When Ti$_{3}$Ge (space group Cmcm, no. 63) is calculated with r2SCAN meta-GGA, the DOS near E$_{F}$ (about ±0.4 eV) is 0.948 states/eV per atom. We ran HSE06 hybrid DFT on a neutral Cu interstitial in In5N2PAs2 (space group Cm) (30-atom cell) and found that its DOS near E$_{F}$ (about ±0.4 eV) is 0.072 states/eV per atom. We ran r2SCAN+D3(BJ) on La$_{4}$SnSb$_{2}$ (space group I$\bar{4}$2d, no. 122) and found that its DOS near E$_{F}$ (about ±0.4 eV) is 0.851 states/eV per atom. When neutral antisite yttrium on the aluminum sublattice (YAl) (site 2 of 2) in Y$_{5}$ScAl$_{4}$ (space group P4/mmm, no. 123) (supercell size: 40 atoms) is calculated with r2SCAN meta-GGA, the DOS near E$_{F}$ (about ±0.4 eV) is 0.704 states/eV per atom. We ran DFT (PBEsol) on a lead-for-indium substitution (PbIn) (site 4 of 5) in In$_{5}$GaTe$_{4}$Se$_{2}$ (space group P3m1, no. 156) (1-in-15 replacement) and found that its DOS near E$_{F}$ (about ±0.4 eV) is 0.423 states/eV per atom. When LaGa$_{2}$ (space group P6/mmm, no. 191) is calculated with BEEF-vdW, the DOS near E$_{F}$ (about ±0.4 eV) is 0.623 states/eV per atom. When a niobium-for-antimony substitution (NbSb) (site 2 of 4) in Sb$_{8}$Te$_{3}$ (space group R$\bar{3}$m, no. 166) (with 12.5% niobium) is calculated with DFT-LDA, the DOS near E$_{F}$ (about ±0.4 eV) is 0.518 states/eV per atom. When a molybdenum-for-zirconium substitution (MoZr) (site 2 of 4) in Zr$_{5}$Te$_{6}$ (space group P$\bar{3}$m1, no. 164) (1-in-15 replacement) is calculated with WC, the DOS near E$_{F}$ (about ±0.4 eV) is 0.665 states/eV per atom. When a neutral vacancy on the nitrogen sublattice (VN) (next to 3 Hf and 3 Y) in Y$_{5}$Hf$_{3}$N$_{8}$ (space group R$\bar{3}$m, no. 166) (supercell size: 32 atoms) is calculated with TM, the DOS near E$_{F}$ (about ±0.4 eV) is 0.228 states/eV per atom. When LaIr$_{4}$Se$_{8}$ (space group R$\bar{3}$m, no. 166) is calculated with optB88-vdW, the DOS near E$_{F}$ (about ±0.4 eV) is 0.451 states/eV per atom. We ran HSE06 hybrid DFT on a neutral vacancy on the zirconium sublattice (VZr) in Zr$_{6}$BI$_{12}$ (space group R$\bar{3}$, no. 148) (supercell size: 38 atoms) and found that its DOS near E$_{F}$ (about ±0.4 eV) is 0.080 states/eV per atom. We ran r2SCAN+SOC on B27-titanium monoboride and found that its DOS near E$_{F}$ (about ±0.4 eV) is 0.492 states/eV per atom. We ran HSE06+D3(BJ) on a neutral vacancy on the selenium sublattice (VSe) (site 5 of 5) in Hf$_{3}$Sn$_{2}$Se$_{5}$Te$_{5}$ (space group P1, no. 1) (supercell size: 30 atoms) and found that its DOS near E$_{F}$ (about ±0.4 eV) is 0.237 states/eV per atom. We ran r2SCAN meta-GGA on neutral interstitial helium (He$_\text{i}$) in In$_{3}$Sn$_{3}$Se$_{8}$ (space group R$\bar{3}$m, no. 166) (supercell size: 28 atoms) and found that its DOS near E$_{F}$ (about ±0.4 eV) is 0.358 states/eV per atom. When a neutral Hf vacancy (next to 6 Hf, 2 Ir and 6 Zn) in Hf4IrZn3 (space group Pmmm) (32-atom cell) is calculated with HISS, the DOS near E$_{F}$ (about ±0.4 eV) is 0.323 states/eV per atom. When Hf$_{3}$Zr$_{3}$CoIn$_{2}$ (space group P$\bar{6}$2m, no. 189) is calculated with r2SCAN meta-GGA, the DOS near E$_{F}$ (about ±0.4 eV) is 0.963 states/eV per atom. We ran EV93 on a lead-for-silver substitution (PbAg) in YAgAl$_{4}$Ge$_{2}$ (space group R$\bar{3}$m, no. 166) (1-in-4 replacement) and found that its DOS near E$_{F}$ (about ±0.4 eV) is 0.336 states/eV per atom. We ran DFT (PBEsol) on a tantalum-for-yttrium substitution (TaY) in Y$_{2}$Pd$_{6}$P$_{3}$ (space group P31m, no. 157) (1-in-6 replacement) and found that its DOS near E$_{F}$ (about ±0.4 eV) is 0.458 states/eV per atom. When Ti substituting for Hf in Hf4AlP (space group P4/mcc) (1 in 16) is calculated with r2SCAN meta-GGA, the DOS near E$_{F}$ (about ±0.4 eV) is 0.565 states/eV per atom. We ran HSE06 hybrid DFT on Ta2Co (space group I4/mcm) and found that its DOS near E$_{F}$ (about ±0.4 eV) is 0.655 states/eV per atom. When a silicon-for-thallium substitution (SiTl) in KTlTe$_{5}$ (space group Cm, no. 8) (1-in-4 replacement) is calculated with DFT (PBEsol), the DOS near E$_{F}$ (about ±0.4 eV) is 0.250 states/eV per atom. We ran HISS on neutral antisite copper on the gold sublattice (CuAu) (next to 1 Cu, 4 In and 3 Sn) in Au$_{2}$CuIn$_{2}$Sn (space group R3m, no. 160) (supercell size: 24 atoms) and found that its DOS near E$_{F}$ (about ±0.4 eV) is 0.291 states/eV per atom. We ran r2SCAN meta-GGA on neutral interstitial carbon (C$_\text{i}$) in MgWRh$_{6}$ (space group P4/mmm, no. 123) (supercell size: 32 atoms) and found that its DOS near E$_{F}$ (about ±0.4 eV) is 0.676 states/eV per atom. We ran WC on Co$_{3}$Si$_{2}$Ge (space group P$\bar{3}$m1, no. 164) and found that its DOS near E$_{F}$ (about ±0.4 eV) is 0.705 states/eV per atom, its spin polarisation in the vicinity of the Fermi level is -36.49 % and its max. atomic spin moment m$_{s}$ is 0.560 μ_B.